At the rev-vdW-DF2 on r²SCAN+rVV10 geometries level, one Xe atom in densified a-SiO2 (bottleneck of one cell, ring = 8 Si + 8 O, d(bottleneck center–nearest atom) = 1.76 Å in the unperturbed host, guest–host d_min = 2.69 Å for Xe···O) (remark: not checked against measurements; the glass is a bond-switching model) shows a permeation activation energy EP (maximum along the most favorable pathway through the glass, measured from the free gas) of 3.18 eV and a diffusion barrier (highest point on the lowest-barrier path through the glass, relative to the lowest-energy site) of 3.05 eV.
According to optB88-vdW//rev-vdW-DF2, the reaction Sc(Me-amd)(Cp)* → Sc(Cp)* + Me-amd* on Al/Sc-terminated Al3Sc(111) (Me-amd: N,N'-dimethylacetamidinate) (remark: the same calculation in rev-vdW-DF2 missed its lab check; no saddle, and the path may rise further) has an activation energy along the proposed path, from the adsorbed reactant of 0.64 eV.
According to r²SCAN+rVV10, palladium on the molybdenum site (Pd_{Mo}) in 2H-molybdenum disulphide (P63/mmc, No. 194) (remark: the spin is unsure) has a number of unpaired electrons in the +1 charge state of 1 and a Pd local moment for q = +1 (PAW sphere) of 0.05 μ_B.
According to r2SCAN, the Σ13[001](320) symmetrical tilt grain boundary in body-centered cubic iron (remark: not checked against measurements; r2SCAN probably overstates its magnetism; may depend on the cell's size) has a work of separation relative to the crystal's relaxed free surfaces of 3.88 J m⁻².
At the r²SCAN on HSE06 geometries level, an oxygen divacancy (V_{O}–V_{O}) in zircon-type hafnium orthosilicate (charge -1, spin 1/2, about C1 symmetry, nucleus: Hf with 6 O at 2.13 to 2.58 Å, with the most spin) (remark: hardly checked against measurements for such a metal; this charge is never the stable one; the orbital term is left out, and may be large; the isotropic part lacks core polarization) shows a ¹⁷⁷Hf Fermi contact hyperfine interaction of -29.8 MHz and a ¹⁷⁷Hf anisotropic hyperfine parameter b (A∥ = a + 2b) of -5.88 MHz.
At the CCSD(T)//ωB97X-D3(BJ) level, the electron-attachment-induced cleavage of vapor-phase SiBrI2 into neutral SiI2 and the atomic bromine anion (remark: not checked against measurements) shows a thermochemical threshold at 0 K of -1.06 eV.
At the scalar-relativistic PBE0 level, an isolated pair of neutral Ar and Ba atoms (lowest electronic state found, relative to the separate atoms) (remark: not checked against measurements) shows an interatomic potential at 1.2 Å of 92.33 eV, an interatomic potential at 1.3 Å of 65.40 eV, an interatomic potential at 1.4 Å of 47.13 eV, an interatomic potential at 1.5 Å of 33.95 eV, an interatomic potential at 1.6 Å of 24.40 eV and an interatomic potential at 1.8 Å of 12.74 eV.
At the r²SCAN+rVV10 level, the reaction O-H* + GeCl4 → O-GeCl3* + HCl on amorphous Si2N2O surface model with NH2, OH and NH groups at respective areal densities of 1.7, 3.4 and 3.4 nm⁻² (1.18 nm² surface unit cell) (remark: this method missed its lab check on barriers; its edge-sharing tetrahedra may be unusually reactive; one patch of a glass that a learned potential made; the slab has a lower form) shows a TS energy relative to separated reactants of 0.05 eV.
According to r²SCAN+rVV10, a neutral In atom on Si's site in clean Si(001)-2x1 (surface cell area 2.36 nm²) (remark: this method missed its lab check; includes a rearrangement of the surface; may include the trapping of the dopant's carrier) has a ΔE(9→4) under a dimer row, negative when favorable of -0.94 eV.
At the RPBE + defect scattering theory level, LuSi (Cmcm) (remark: not checked against measurements; this defect holds the excess only below a site fraction of about 4e-10 at 400 °C) shows a vacancy resistivity per at.% of Si in excess of stoichiometry, dilute limit, for vacant Lu sites of 82.0 micro-ohm cm.
According to r²SCAN ΔSCF on r²SCAN+rVV10 geometries, a surface Si atom (bonded to 4 Ni and Si, and to Mo of the adsorbate; level with the adsorbate-free surface's top heavy atom) beside reacted Mo(CO)6 (split into C5MoO5 (on Ni and Si) and CO (on Ni)) on clean (010)-oriented NiSi surface (Pnma convention, b shorter than a and c) (adsorbed at a surface density of 0.89 × 10¹⁴ per cm²) (remark: its lab check passed, but had no case like this; the thin slab distorts; the surface is metastable, as it has a lower form; other products may be lower) has a Si 2p3/2 BE (vs. EF, one-point calibration to experiment) of 99.33 eV, a ΔBE(Si 2p3/2) vs. the substrate peak of -0.23 eV, a Si 2p3/2 XPS shift due to initial-state effects, measured from the substrate's own peak of -0.08 eV and a final-state relaxation term in BE(Si 2p3/2) − BE(substrate Si 2p3/2) of -0.15 eV.
According to a collision-limit estimate on ωB97M-V//PBE0-D3(BJ) with Lindemann falloff, the gas-phase reaction CH3C(CH2)NCCH2 → CH3CCH2 + CH2CN (remark: not checked against measurements) has a log10(k_max / s⁻¹) at 300 °C in 100 Pa N2, with k_max an upper bound on the rate constant of -5.8.
At the r2SCAN level, one oxygen atom introduced into the amorphous Ru70Ta30 structure (in one cell, at the highest saddle of the easiest endless path, with nearby atoms Ru 1.99, Ru 2.03, Ru 2.04, Ta 2.16, Ta 2.65 Å away) (remark: a learned potential made the glass) shows a partial charge on oxygen from Bader analysis of -1.08 e, an estimated partial volume per O atom of 7.5 Å^3 and a max. displacement u_max of the host atoms (reached by Ru) of 0.38 Å.
At the r²SCAN+rVV10 level, the reaction Si-F + HBr → Si-Br + HF of one molecule with one Si-F bond in F-doped silicon oxide (SiOF) with 7 at.% F (amorphous Si36F8O68 model) (arithmetic mean across 3 typical bonds) (remark: this method missed its lab check on reaction energies; the glass is a bond-switching model) shows a net reaction energy (zero at infinitely separated molecule and glass, byproduct evolved as free gas, exothermic negative) of 0.78 eV.
According to r²SCAN+rVV10, a freestanding (101)-oriented ZrO2 thin film 8 cation layers thick, cut from the ferroelectric orthorhombic Pca2_1 phase (bulk P ∥ c, 1×2 cell, 3 × [OH⁻(ads) on the +P face, H⁺(ads) on the −P face] per 74 Å² cell) (remark: not checked against measurements) has a mean bond length in cation plane 7 from the P+ surface of 2.140 Å and a mean bond length in cation plane 8 from the P+ surface of 2.081 Å.
At the a mean-field microkinetic model on rev-vdW-DF2 (worse than guessing on published processes) level, thermal ALD of PtSi on Si-terminated PtSi(011) (axes b < a < c) from Pt(MeCp)(CH3)3, then SiH2I2 (doses: 10 Pa for 2 s then 100 Pa for 10 s, with 5 s purges) (remark: this model missed its lab check; growth from the precursor alone may be false; the model has no sink for the precursor's carbon, so any that stays limits growth; saturation is unsure, as dense layers rebuild the surface; no growth of PtSi, with solid SiC favoured; that may be false, as this functional puts deposition too far uphill) shows a net Pt atom uptake per ALD cycle at 100 °C of 0.00 atoms/nm² and a net Si atom uptake per ALD cycle at 100 °C of 0.00 atoms/nm².